First-principles data

## AlAuTe$_2$ (I$\bar{4}$2d)
MACE-MPA-0 (machine-learned potential) results
single-crystal elastic constant C44: 20.16 GPa
Poisson's ratio from the Hill-averaged bulk and shear moduli: 0.357
speed of sound (longitudinal, polycrystalline): 3.239 km s⁻¹
transverse acoustic velocity v$_T$ in polycrystalline form: 1.527 km s⁻¹
θ$_D$^el: 162.7 K

## HgMg$_5$S$_2$Te$_4$ (P3m1)
PET-OMat-S (machine-learned potential) results
single-crystal elastic constant C44: 12.07 GPa
Poisson's ratio from the Hill-averaged bulk and shear moduli: 0.353
speed of sound (longitudinal, polycrystalline): 3.687 km s⁻¹
transverse acoustic velocity v$_T$ in polycrystalline form: 1.755 km s⁻¹
θ$_D$^el: 187.5 K

## InAuMg (F$\bar{4}$3m)
optPBE-vdW results
single-crystal elastic constant C44: 18.22 GPa
Poisson's ratio from the Hill-averaged bulk and shear moduli: 0.369
speed of sound (longitudinal, polycrystalline): 3.249 km s⁻¹
transverse acoustic velocity v$_T$ in polycrystalline form: 1.481 km s⁻¹
θ$_D$^el: 174.0 K

## tetragonal CrVMoWC2 (P4mm)
MACE-MPA-0 (machine-learned potential) results
single-crystal elastic constant C44: 122.4 GPa
Poisson's ratio from the Hill-averaged bulk and shear moduli: 0.320
speed of sound (longitudinal, polycrystalline): 7.378 km s⁻¹
transverse acoustic velocity v$_T$ in polycrystalline form: 3.793 km s⁻¹
θ$_D$^el: 567.2 K

## Al$_4$NP$_2$As (R3m)
DFT (LDA) results
single-crystal elastic constant C44: 40.77 GPa
Poisson's ratio from the Hill-averaged bulk and shear moduli: 0.307
empirically predicted hardness H$_V$: 6.332 GPa
speed of sound (longitudinal, polycrystalline): 7.078 km s⁻¹
transverse acoustic velocity v$_T$ in polycrystalline form: 3.737 km s⁻¹
θ$_D$^el: 475.6 K

## Ba3Bi2 (R-3)
DFT-PBEsol results
single-crystal elastic constant C44: 13.42 GPa
Poisson's ratio from the Hill-averaged bulk and shear moduli: 0.269
speed of sound (longitudinal, polycrystalline): 2.666 km s⁻¹
transverse acoustic velocity v$_T$ in polycrystalline form: 1.498 km s⁻¹
θ$_D$^el: 140.0 K

## Ag$_3$BaSi (I4mm)
PET-OMAD-S (machine-learned potential) results
single-crystal elastic constant C44: 24.98 GPa
Poisson's ratio from the Hill-averaged bulk and shear moduli: 0.353
speed of sound (longitudinal, polycrystalline): 3.592 km s⁻¹
transverse acoustic velocity v$_T$ in polycrystalline form: 1.713 km s⁻¹
θ$_D$^el: 203.8 K

## Al$_2$GaScN$_4$ (P$\bar{4}$2m)
PET-MAD-S 1.6 (machine-learned potential) results
single-crystal elastic constant C44: 126.6 GPa
Poisson's ratio from the Hill-averaged bulk and shear moduli: 0.289
speed of sound (longitudinal, polycrystalline): 8.654 km s⁻¹
transverse acoustic velocity v$_T$ in polycrystalline form: 4.714 km s⁻¹
θ$_D$^el: 690.9 K

## AuK$_5$O$_2$S (P4/mmm)
MACE-MPA-0+D3(BJ) (machine-learned potential) results
single-crystal elastic constant C44: 5.14 GPa
Poisson's ratio from the Hill-averaged bulk and shear moduli: 0.325
speed of sound (longitudinal, polycrystalline): 3.688 km s⁻¹
transverse acoustic velocity v$_T$ in polycrystalline form: 1.878 km s⁻¹
θ$_D$^el: 208.7 K

## AlV$_3$Nb$_2$ (R$\bar{3}$m)
PET-OMat-S (machine-learned potential) results
single-crystal elastic constant C44: 70.56 GPa
Poisson's ratio from the Hill-averaged bulk and shear moduli: 0.347
speed of sound (longitudinal, polycrystalline): 6.091 km s⁻¹
transverse acoustic velocity v$_T$ in polycrystalline form: 2.944 km s⁻¹
θ$_D$^el: 396.0 K

## Al$_2$CuTi (P4/mmm)
EAM (force field) results
remark: doubtful: it relaxed to a cell whose proportions differ from the given one's by over 8%
single-crystal elastic constant C44: 47.17 GPa
Poisson's ratio from the Hill-averaged bulk and shear moduli: 0.303
speed of sound (longitudinal, polycrystalline): 5.382 km s⁻¹
transverse acoustic velocity v$_T$ in polycrystalline form: 2.862 km s⁻¹
θ$_D$^el: 379.4 K

## TiTa$_2$Si$_2$C$_5$ (P3m1)
PET-OMAD-S (machine-learned potential) results
single-crystal elastic constant C44: 56.35 GPa
Poisson's ratio from the Hill-averaged bulk and shear moduli: 0.316
speed of sound (longitudinal, polycrystalline): 6.580 km s⁻¹
transverse acoustic velocity v$_T$ in polycrystalline form: 3.413 km s⁻¹
θ$_D$^el: 492.6 K

## LiBaSb (P4/nmm)
PET-MAD-S 1.6 (machine-learned potential) results
single-crystal elastic constant C44: 18.65 GPa
Poisson's ratio from the Hill-averaged bulk and shear moduli: 0.227
speed of sound (longitudinal, polycrystalline): 3.515 km s⁻¹
transverse acoustic velocity v$_T$ in polycrystalline form: 2.090 km s⁻¹
θ$_D$^el: 219.5 K

## GeSi2C2Sn (P3m1)
PET-OMat-S (machine-learned potential) results
single-crystal elastic constant C44: 65.46 GPa
Poisson's ratio from the Hill-averaged bulk and shear moduli: 0.249
empirically predicted hardness H$_V$: 9.853 GPa
speed of sound (longitudinal, polycrystalline): 6.419 km s⁻¹
transverse acoustic velocity v$_T$ in polycrystalline form: 3.709 km s⁻¹
θ$_D$^el: 488.1 K

## PdRh$_2$Hf (P4/mmm)
PET-OMAD-S (machine-learned potential) results
single-crystal elastic constant C44: 135.9 GPa
Poisson's ratio from the Hill-averaged bulk and shear moduli: 0.291
speed of sound (longitudinal, polycrystalline): 5.151 km s⁻¹
transverse acoustic velocity v$_T$ in polycrystalline form: 2.799 km s⁻¹
θ$_D$^el: 377.6 K

## SnNiNb (F$\bar{4}$3m)
DFT (LDA) results
single-crystal elastic constant C44: 67.34 GPa
Poisson's ratio from the Hill-averaged bulk and shear moduli: 0.311
speed of sound (longitudinal, polycrystalline): 5.508 km s⁻¹
transverse acoustic velocity v$_T$ in polycrystalline form: 2.884 km s⁻¹
θ$_D$^el: 373.5 K

## PdNbTa (P4/nmm)
PET-MAD-S 1.6 (machine-learned potential) results
single-crystal elastic constant C44: 58.74 GPa
Poisson's ratio from the Hill-averaged bulk and shear moduli: 0.374
speed of sound (longitudinal, polycrystalline): 4.114 km s⁻¹
transverse acoustic velocity v$_T$ in polycrystalline form: 1.846 km s⁻¹
θ$_D$^el: 240.9 K

## Li$_2$Sc$_2$Sr$_3$O$_5$Se$_2$ (I4/mmm)
MACE-MPA-0 (machine-learned potential) results
single-crystal elastic constant C44: 45.04 GPa
Poisson's ratio from the Hill-averaged bulk and shear moduli: 0.242
speed of sound (longitudinal, polycrystalline): 5.583 km s⁻¹
transverse acoustic velocity v$_T$ in polycrystalline form: 3.256 km s⁻¹
θ$_D$^el: 419.5 K

## BaBe2Sb2 (I4/mmm)
MACE-MPA-0 (machine-learned potential) results
remark: doubtful: the cell is unstable against strain in DFT
single-crystal elastic constant C44: 2.95 GPa
Poisson's ratio from the Hill-averaged bulk and shear moduli: 0.416

## Ga$_3$PdIr$_2$ (P4/mmm)
MACE-MPA-0 (machine-learned potential) results
single-crystal elastic constant C44: 47.10 GPa
Poisson's ratio from the Hill-averaged bulk and shear moduli: 0.398
speed of sound (longitudinal, polycrystalline): 4.324 km s⁻¹
transverse acoustic velocity v$_T$ in polycrystalline form: 1.782 km s⁻¹
θ$_D$^el: 246.7 K

## Hg$_4$MgS$_3$Te$_2$ (R3m)
MACE-MPA-0 (machine-learned potential) results
single-crystal elastic constant C44: 11.30 GPa
Poisson's ratio from the Hill-averaged bulk and shear moduli: 0.346
speed of sound (longitudinal, polycrystalline): 3.037 km s⁻¹
transverse acoustic velocity v$_T$ in polycrystalline form: 1.475 km s⁻¹
θ$_D$^el: 157.8 K

## Be2CdZnTe4 (P3m1)
SevenNet-0 (machine-learned potential) results
single-crystal elastic constant C44: 11.66 GPa
Poisson's ratio from the Hill-averaged bulk and shear moduli: 0.359
speed of sound (longitudinal, polycrystalline): 3.448 km s⁻¹
transverse acoustic velocity v$_T$ in polycrystalline form: 1.616 km s⁻¹
θ$_D$^el: 179.4 K

## NbHfSc$_2$Ge$_2$ (P$\bar{4}$m2)
MACE-MPA-0 (machine-learned potential) results
single-crystal elastic constant C44: 51.26 GPa
Poisson's ratio from the Hill-averaged bulk and shear moduli: 0.308
speed of sound (longitudinal, polycrystalline): 4.710 km s⁻¹
transverse acoustic velocity v$_T$ in polycrystalline form: 2.481 km s⁻¹
θ$_D$^el: 305.5 K

## Al$_4$GaN$_5$ (I$\bar{4}$)
DFT-PBEsol results
single-crystal elastic constant C44: 172.1 GPa
highest zone-center phonon frequency of the computed cell: 717.4 cm-1
Poisson's ratio from the Hill-averaged bulk and shear moduli: 0.255
empirically predicted hardness H$_V$: 17.48 GPa
speed of sound (longitudinal, polycrystalline): 9.553 km s⁻¹
transverse acoustic velocity v$_T$ in polycrystalline form: 5.476 km s⁻¹

## GaIn$_2$Sb$_2$As (P3m1)
DFT-PBEsol results
single-crystal elastic constant C44: 21.32 GPa
Poisson's ratio from the Hill-averaged bulk and shear moduli: 0.290
empirically predicted hardness H$_V$: 3.601 GPa
speed of sound (longitudinal, polycrystalline): 3.789 km s⁻¹
transverse acoustic velocity v$_T$ in polycrystalline form: 2.061 km s⁻¹
θ$_D$^el: 219.2 K

## AgAuF$_6$ (P312)
SevenNet-0 (machine-learned potential) results
single-crystal elastic constant C44: 9.56 GPa
Poisson's ratio from the Hill-averaged bulk and shear moduli: 0.380
speed of sound (longitudinal, polycrystalline): 2.562 km s⁻¹
transverse acoustic velocity v$_T$ in polycrystalline form: 1.129 km s⁻¹
θ$_D$^el: 153.6 K

## TaHf$_3$C$_4$ (I4/mmm)
PET-OMat-S (machine-learned potential) results
single-crystal elastic constant C44: 165.0 GPa
Poisson's ratio from the Hill-averaged bulk and shear moduli: 0.205
speed of sound (longitudinal, polycrystalline): 6.178 km s⁻¹
transverse acoustic velocity v$_T$ in polycrystalline form: 3.761 km s⁻¹
θ$_D$^el: 538.1 K

## Ga$_5$InAs$_6$ (P3m1)
GFN1-xTB (tight binding) results
single-crystal elastic constant C44: 20.70 GPa
Poisson's ratio from the Hill-averaged bulk and shear moduli: 0.301
empirically predicted hardness H$_V$: 4.068 GPa
speed of sound (longitudinal, polycrystalline): 4.257 km s⁻¹
transverse acoustic velocity v$_T$ in polycrystalline form: 2.271 km s⁻¹
θ$_D$^el: 261.2 K

## Co2Zn2Ge (P-3m1)
SevenNet-0 (machine-learned potential) results
single-crystal elastic constant C44: 34.47 GPa
Poisson's ratio from the Hill-averaged bulk and shear moduli: 0.344
speed of sound (longitudinal, polycrystalline): 4.554 km s⁻¹
transverse acoustic velocity v$_T$ in polycrystalline form: 2.223 km s⁻¹
θ$_D$^el: 310.1 K

## CaB$_2$HfO$_6$ (R$\bar{3}$c)
SevenNet-l3i5 (machine-learned potential) results
single-crystal elastic constant C44: 25.87 GPa
Poisson's ratio from the Hill-averaged bulk and shear moduli: 0.322
speed of sound (longitudinal, polycrystalline): 5.955 km s⁻¹
transverse acoustic velocity v$_T$ in polycrystalline form: 3.053 km s⁻¹
θ$_D$^el: 449.4 K

## Zn$_3$HgCd$_3$Se$_7$ (R3m)
Stillinger-Weber (force field) results
single-crystal elastic constant C44: 23.02 GPa
Poisson's ratio from the Hill-averaged bulk and shear moduli: 0.294
speed of sound (longitudinal, polycrystalline): 4.014 km s⁻¹
transverse acoustic velocity v$_T$ in polycrystalline form: 2.166 km s⁻¹
θ$_D$^el: 244.6 K

## Ag$_3$Cs$_3$P$_2$ (R$\bar{3}$m)
PET-OMat-S (machine-learned potential) results
single-crystal elastic constant C44: 4.79 GPa
Poisson's ratio from the Hill-averaged bulk and shear moduli: 0.394
speed of sound (longitudinal, polycrystalline): 2.168 km s⁻¹
transverse acoustic velocity v$_T$ in polycrystalline form: 0.906 km s⁻¹
θ$_D$^el: 94.64 K